Simulation summary

MgHg2S3 (Imm2), (010) surface plane, 18.4 Å film by optB86b-vdW (remark: doubtful: it includes the strain energy of another functional's geometry) → γ_surf 0.4 J/m^2
Ca2Ag (I4/mmm), gold-on-silver substitution, 1 in 9 by hybrid DFT (HSE06) → density of electronic states g(E) within roughly 0.4 eV on either side of the Fermi level 0.694 states/eV per atom
Hf3O (P6322), fluorine-on-oxygen substitution, 1 in 6 by DFT (LDA) (remark: doubtful: it includes the strain energy of another functional's geometry) → substitution energy 2.5 eV
Au2Cu (I4/mmm), silver-on-gold substitution, 1 in 18 by r2SCAN+SOC → density of electronic states g(E) within roughly 0.4 eV on either side of the Fermi level 0.276 states/eV per atom
Au4Cu4In (I4/m), (100) surface plane, 16.1 Å film by hybrid DFT (HSE06) → calculated band-gap energy 0.0 eV
La2ZrRh4Sb3 (P-4m2), neutral zirconium antisite on the rhodium site (site 3 of 3), 30-atom cell, from the pure elements by DFT-PBEsol → formation enthalpy 3.0 eV
W2STe3 (Pmn21), neutral tungsten vacancy defect (next to 3 S and 3 Te), 24-atom cell, from the pure elements by rVV10 → formation enthalpy 2.8 eV
Pt8LiCu23 (P4/mmm) by HISS → density of electronic states g(E) within roughly 0.4 eV on either side of the Fermi level 0.229 states/eV per atom
InGaPAs (Pmm2), (010) surface plane, 18.3 Å film by r2SCAN+rVV10 → EA 4.2 eV
L10 FeNi (P4/mmm) by DFT-PBEsol → magnetic moment per atom 1.6 μ_B/atom; vs measured: Fe0.5Ni0.5 (alloy, Fm-3m): saturation moment per atom = 1.56 μB (single crystal, 300 K, disordered, volume magnetization)
CeTeCl, (001) thin film, about 8 Å thick by hybrid DFT (HSE06) → largest single-site spin moment (m_max) 0.992 μB
MgY2Ga2 (P4/mbm), (100) surface, 3.7 Å film by DFT (LDA) → density of electronic states g(E) within roughly 0.2 eV on either side of the Fermi level 1.228 states/eV per atom
Sr2Ga2Al (C2/m), (010) surface plane, 6.9 Å film by WC → WF 2.4 eV
Zr8Au (I4/mmm), (100) surface plane, 4.8 Å film by hybrid DFT (HSE06) → WF 3.3 eV
Cs2Rb2Ag3AuS2Se2 (P1) by AM05 (remark: doubtful: it includes the strain energy of another functional's geometry) → mixing enthalpy with respect to Amm2 CsRbAg2SSe and Amm2 CsRbAu2SSe -4.541 meV per atom
Zr4NbN4 (I4/m), neutral interstitial zirconium, 36-atom cell, from the pure elements by DFT (r2SCAN) → formation enthalpy 8.5 eV
Sn2SiGeO8 (C2) by DFT-PBEsol → static relative permittivity 6
Mn2Ni3Si (P63/mmc), tin-on-silicon substitution, 1 in 6 by hybrid DFT (HSE06) → substitution energy 1.5 eV
Hf4Se7S (Pm) by HSE06+D3(BJ) → formation energy from the elements -1.6 eV per atom
Cs2AgInCl6 (I4/mmm), sulfur-on-chlorine substitution, 1 in 18 by DFT (r2SCAN) → total magnetization of the cell 1 μB, largest single-site spin moment (m_max) 0.558 μB
LaPtAl (Pnma), (001) surface plane, 7.8 Å film by hybrid DFT (HSE06) → calculated band-gap energy 0.0 eV
Ti4MoC4N (R-3m) by r2SCAN-L → density of electronic states g(E) within roughly 0.4 eV on either side of the Fermi level 0.343 states/eV per atom
Li2ClBr (P-4m2), sulfur-on-bromine substitution, 1 in 8 by hybrid DFT (HSE06) → calculated widest gap in the density of states around EF 4.091 eV, calculated electronic gap between occupied and empty levels 1.431 eV, total magnetization of the cell 1 μB, largest single-site spin moment (m_max) 0.504 μB
Sr2Cu3O5 (Immm) by MACE-MPA-0 (machine-learned potential) → cell volume per atom 13 A^3/atom
Zr10Ga3Bi3 (P-62m), Ta substituting for Zr (next to 3 Bi, 3 Ga and 2 Zr), 10% Ta by TM → density of electronic states g(E) within roughly 0.4 eV on either side of the Fermi level 0.644 states/eV per atom
CaMg3Cu3 (P63/m), (0001) surface plane, 8.4 Å film by hybrid DFT (HSE06) → calculated band-gap energy 0.0 eV
MnCo6P4 (P-6m2), neutral P vacancy (6-fold site), 33-atom cell by DFT-PBEsol → density of electronic states g(E) within roughly 0.4 eV on either side of the Fermi level 0.663 states/eV per atom, spin polarization near the Fermi level -24.95 %, total magnetization of the cell 15.02 μB, largest single-site spin moment (m_max) 3.621 μB
MoMnGaC (P63mc), neutral molybdenum vacancy defect, 32-atom cell by DFT (LDA) → density of electronic states g(E) within roughly 0.4 eV on either side of the Fermi level 0.487 states/eV per atom, spin polarization near the Fermi level -27.84 %, total magnetization of the cell 16.75 μB, largest single-site spin moment (m_max) 2.482 μB
InAlPAs (P2221) by PET-OMAD-S (machine-learned potential) → Debye temperature derived from elastic moduli 311.5 K
LaRh6Sn4 (P-6m2) by HSE12s → density of electronic states g(E) within roughly 0.4 eV on either side of the Fermi level 0.324 states/eV per atom
BaMgAuSiGe (C2221) by MS2 (remark: doubtful: it includes the strain energy of another functional's geometry) → formation energy from the elements -0.5 eV per atom
Mg3Y2Au4 (P-3m1), (10-10) surface plane, 8.2 Å film by hybrid DFT (HSE06) (remark: doubtful: it includes the strain energy of another functional's geometry) → γ_surf 1.0 J/m^2